Computed values

interstitial O near the interface of SiO2 on the polar faces of 4H-SiC, 2.0 Å into the amorphous SiO2 from interface 2, the C face, (000-1), of 4H-SiC against SiO2, bonded to 1 O + 1 Si at charge 0, bonded to 2 Si at charge -2 by HSE (remark: one site in one model; its rebonding leaves an atom further out short of a bond; its depth differs with its charge; this method missed its lab check) → Fermi contact term of the C-13 hyperfine interaction on the highest-spin-density atom, charge state -1 106.0 MHz
interstitial carbon close to the interface of Al₂O₃ with the (0001) face of 4H-SiC, 0.7 Å into the amorphous Al2O3 from interface 1, the Si face, (0001), of 4H-SiC against Al2O3, bonded to 1 C + 3 Si at charge +2, bonded to 4 Si at charge -2 by HSE (remark: one site in one model; its depth differs with its charge; this method missed its lab check) → Fermi contact term of the C-13 hyperfine interaction on the highest-spin-density atom, charge state +1 179.3 MHz